methylated a-SiO₂ representing SiOCH, with surface densities of 2.8 nm⁻² for Si-CH₃ and 1.4 nm⁻² for OH, reaction O-H* + Ru(acac)2(CO)2 → O-Ru(acac)(CO)2* + Hacac (Ru(acac)2(CO)2 = bis(acetylacetonato)dicarbonylruthenium), 1.45 nm² surface unit cell
functional: r²SCAN+rVV10
remark: this method missed its lab check on barriers; one patch of a glass that a learned potential made; the slab may have a lower form
activation barrier relative to the adsorbed state: 1.28 eV
E_TS relative to the separated reactants: 0.20 eV

H-terminated Si(100)-(2×1), one H per dimer atom, etch step (*Ge)2(*GeH)SiF + HF(g) → (*Ge)(*GeH)SiF2 + *GeH (HF breaking the Si-Ge back bond; Ge in place of three of the site's Si neighbours), surface unit cell of 1.18 nm²
functional: RPBE//r²SCAN+rVV10
remark: r2SCAN+rVV10 missed its lab check on barriers
E_a from the adsorbed state: 1.52 eV
transition state energy with respect to the separated reactants: 1.46 eV
reverse reaction barrier: 1.70 eV